Simulation summary

Calculations on gaseous Li(allyl) (name: (allyl)lithium) with binary-encounter-Bethe (BEB) theory on Hartree-Fock orbitals with an ωB97M-V threshold (remark: this method missed its lab check) yield a peak total electron-impact ionisation cross-section of 10.1 Å².
With optB88-vdW on rev-vdW-DF2 geometries, we obtain for an ordered monolayer of the thiol C11H22S (R-SH → RS* + ½ H2, R = undec-10-enyl) on bare Co(0001) (3.81 molecules per nm², 1 per cell) (remark: not checked against measurements; uncertain by about 0.2 μB) a spin moment of the ferromagnetic slab after coating minus that before of -0.5 μB per molecule.
With r2SCAN meta-GGA, we obtain for Be diffusion along the coincidence interface of Rh(111) with O-terminated α-quartz SiO2(0001) (matched at 13:4 surface cells, rotated by 13.9°, SiO2 strained by -1.5% and -1.5%) (remark: this method missed its lab check; an idealized interface) a relative stability of substitutional Be (energy above the lowest-energy Be state there) of 1.37 eV and a Be interstitial(cy) energy relative to the Be ground-state configuration there of 0.00 eV.
With PBEsol (partly with r2SCAN force constants) + T-matrix and Boltzmann transport, we obtain for interstitial H in ZnInGaO4 [R3m] (ordered model, charge +1, no free-carrier scattering, 1e20 defects/cm³, 300 K, relaxation-time approximation) (remark: the same calculation in r2SCAN missed its lab check on dopants that give free carriers; the defect's scattering is probably a little low; the real, disordered material conducts heat much less well; rough, as an atom is too loosely held to be harmonic) a phonon MFP at 50% thermal conductivity accumulation of 180 nm.
With LAK on r2SCAN geometries, we obtain for an O atom (bonded to 4 In; 3.94 Å from the defect) at interstitial H (charge -1; as a hydroxyl; nearest metals Zn at 2.4 Å, In at 2.6 Å, In at 2.6 Å, In at 2.7 Å and In at 2.9 Å) in amorphous InZnO_x (In/Zn = 5/1) (remark: such values missed their lab check; a learned potential made the glass; metals trap two of the electrons, and in HSE06 such forms are almost never as stable as charge +1; includes a lasting rearrangement of the glass) a ¹⁷O quadrupole coupling C_Q (eQV_zz/h) of 1.90 MHz.
Calculations on the band of the Si-O stretch of O bonded to Hf and Si (mixed with the Hf-O stretch of O bonded to Hf and Si; one mode per cell) at the reacting site after the step Hf-O-H* + ZnEt2 → Hf-O-ZnEt* + C2H6 (earlier: HfCl4 binds at O-H and loses Cl as HCl, then H2O replaces the grafted group's Cl with OH, releasing HCl (three times)) on SiO<sub>2</sub>(101) (α-cristobalite, 4.9 single silanols/nm²) (1.6 nm² per periodic cell) with rev-vdW-DF2 (remark: the product may have lower forms) yield a bond length averaged over the stretching bonds of 1.621 Å.
With HSE06 hybrid DFT, we obtain for an O<sub>N</sub>-Hf<sub>Al</sub> pair in AlN (charge +1, spin 1/2, about C1 symmetry, nucleus: Al with 4 N at 1.88 to 1.90 Å, 5.32 Å from the atom with the most spin) (remark: the isotropic part lacks core polarization) a smallest-magnitude principal component of A(²⁷Al) of 23.2 MHz, a principal ²⁷Al hyperfine coupling of second-largest magnitude of 23.4 MHz and a ²⁷Al principal hyperfine constant A<sub>ii</sub> (largest in magnitude) of 28.3 MHz.
With binary-encounter-Bethe (BEB) theory on Hartree-Fock orbitals with an ωB97M-V threshold, we obtain for gaseous SiFClI (name: chlorofluoroiodosilyl radical) (remark: this method missed its lab check) a peak total electron-impact ionisation cross-section of 11.3 Å².
Calculations on the gas-phase protolysis ScCp2Cl + CH3OH → Sc(CH3O)CpCl + CpH with ωB97M-V//ωB97X-D3(BJ) yield a ratio of the Eckart tunneling-corrected to the uncorrected rate constant for the highest TS at 100 °C of 0.74, a ratio of the Eckart tunneling-corrected to the uncorrected rate constant for the highest TS at 200 °C of 0.77, a ratio of the Eckart tunneling-corrected to the uncorrected rate constant for the highest TS at 300 °C of 0.79 and a ratio of the Eckart tunneling-corrected to the uncorrected rate constant for the highest TS at 400 °C of 0.80.
Calculations on Si-Si bond cleavage in SiH(SiH<sub>3</sub>)<sub>2</sub>-SiH<sub>3</sub> (a cluster model of silicon) by OH⁻ in aqueous solution (plus 3 explicit H2O, etchant conc. 1 M, proceeding associatively) with PBE0-D3(BJ)/SMD//B3LYP-D4 (remark: this method missed its lab check) yield a Gibbs free energy ΔG at 25 °C of the second transition state, in which the Si–Si bond breaks, referenced to infinitely separated reactants of 61.0 kJ mol⁻¹.
With r2SCAN+rVV10, we obtain for the band of the symmetric Ru-C stretch of CH bonded to two C and Ru (one mode per cell) at the reacting site after the step O-H* + Ru(EtCp)2 → O-Ru(EtCp)* + EtCpH on hydroxylated α-Al<sub>2</sub>O<sub>3</sub>(0001) surface with 15.3 bridging OH groups per nm² (1.4 nm² per periodic cell) (remark: the product may have lower forms; less sure, as it couples to atoms that were held) a contrib. of named motion to band of 57 %.
With LAK on r2SCAN geometries, we obtain for an In atom (bonded to 5 O at 2.11 to 2.31 Å) in amorphous InGaO_x (In/Ga = 1/2) (quenched, defect-free, sample ID 6) (remark: such values missed their lab check, which had only other elements; a learned potential made the glass) a QCC C_Q for In-115 of 333 MHz.